formula, case, theory, remark, clean-wall barrier for an equal wall area [eV]
Gd_Zr at the 180° domain wall on (100) in polar orthorhombic ZrO₂ (space group Pca2_1), "tetragonal mode preserved across the wall, polar layers in registry, charge state -1, defect at (0, 0, 0) in the nonpolar parent cell, one defect per 51 Å² of wall, wall motion with O remaining inside its cation tetrahedron", r2SCAN on r2SCAN+rVV10 geometries, not checked against measurements; depends on the cell's width, 0.182
strontium on the hafnium sublattice at the 90-degree head-to-tail (011) domain wall in Pca21-phase HfO₂, "twin variants related by abc → acb, charge state -2, defect coordinates (0, 0, 0) referred to the paraelectric parent cell, one defect in 74 Å² of wall, wall moves by O displacements within the original cation tetrahedra", HSE06 on r2SCAN+rVV10 geometries, not checked against measurements, 0.060
La_Hf at the 180° domain wall on (010) in polar orthorhombic HfO₂ (space group Pca2_1), "polar layers in register with the tetragonal pattern kept, -2% biaxial strain normal to the polar axis, -1 charge state, defect at non-polar parent-cell coordinates (0, 0, 0), one defect per 52 Å² wall area, wall motion without O leaving its cation tetrahedron", r2SCAN+rVV10, not checked against measurements, 0.163
O vacancy at the 180° domain wall on (010) in polar orthorhombic (Pca2₁) HfO₂, "with the tetragonal pattern kept and the polar layers in register, at +1% biaxial strain across the polar axis, charge +2, defect at (0.25, 0.75, 0.25) of the non-polar parent's cell, 3-fold O site, one defect per 53 Å² of wall, wall moving with oxygen staying in its cation tetrahedron", r2SCAN on r2SCAN+rVV10 geometries, not checked against measurements, 0.330
substitutional Ge on the Ga site at the 180° domain wall lying in the (21-30) plane of wurtzite GaN, "kinked IDB*, kink spacing 2½ cells, migrating by kink motion, charge state +1, one defect per 87 Å² of wall", HSE06 on r2SCAN+rVV10 geometries, not checked against measurements, 1.137
Si_Hf at the 180° domain wall on (010) in polar orthorhombic HfO₂ (space group Pca2_1), "polar layers in register with the tetragonal pattern kept, +1% biaxial strain normal to the polar axis, 0 charge state, defect at non-polar parent-cell coordinates (0, 0, 0), one defect per 53 Å² wall area, wall motion without O leaving its cation tetrahedron", r2SCAN on r2SCAN+rVV10 geometries, not checked against measurements, 0.330
substitutional La on the Al site at the 180° domain wall lying in the (10-10) plane of wurtzite AlN, "zigzag IDB* wall, defect charge q = 0, A_wall = 185 Å² per defect, flat-wall switching path", HSE06 on r2SCAN+rVV10 geometries, not checked against measurements, 5.947